Calculated properties

With optB88-vdW//r²SCAN+rVV10, we obtain for the reaction [C5H7O2]* + Mo(CO)6 → [C5H7O2]Mo(CO)5* + CO at a full inhibitor layer of acetylacetone (enol) (bound by Hacac → C5H7O2* + ½ H2; 3.4 per nm²) on bare (100) face of TiN (surface cell area 1.78 nm²) (remark: not checked against measurements; from a constrained structure, not a true saddle; its electronic state is in doubt) an activation energy from the adsorbed state of 4.21 eV.
Calculations on HfCl4 adsorbed on a full inhibitor layer of isopropanol (bound by iPrOH → C3H7O* + ½ H2; 3.4 per nm²), less one molecule per cell, on bare Cu(111) (1.48 nm² cell) with optB88-vdW//r²SCAN+rVV10 (remark: not checked against measurements) yield a molecular adsorption energy (negative if bound) of -0.80 eV.
With transition-state theory on r²SCAN+rVV10, we obtain for the reaction [C6H6N]* + Hf(OiPr)4 → OiPr* + [C6H6N]Hf(OiPr)3 (Hf(OiPr)4 = tetraisopropoxohafnium) at a full inhibitor layer of aniline (bound by aniline + OH* → C6H6N* + H2O; 4.2 per nm²), less one molecule per cell, on a-HfO2 with an OH site density of 6.7 sites/nm² (lateral cell area 1.19 nm², under 10 Pa of gas) (remark: not checked against measurements; in the adsorbed product the ligand only bridges to the surface; one patch of a glass that a learned potential made; the separated products may be too high; with estimated vibrations) an Arrhenius-form activation energy for release of the gaseous product from the surface at 250 °C of 1.08 eV, a log10(ν_des / s⁻¹) of the gaseous product at 250 °C of 22.0 and a lg(k_des/s⁻¹) for gaseous product desorption, T = 250 °C of 11.6.
Calculations on bis(cyclopentadienyl)nickel adsorbed on a full inhibitor layer of (dimethylamino)trimethylsilane (bound by SiMe3(NMe2) + H* → SiC3H9* + C2H7N; 0.7 per nm²) on methylated amorphous SiO2 (a model of SiOCH), with 2.8 Si-CH3 and 1.4 OH per nm² (1.45 nm² cell, gas at 10 Pa) with transition-state theory on HSE06-D3(BJ)//r²SCAN+rVV10 (remark: not checked against measurements; one patch of a glass that a learned potential made; the slab may have a lower form; with estimated vibrations) yield a log10(equilibrium coverage) of the molecularly adsorbed species at 250 °C, as a fraction of sites and with reactions neglected of -6.7.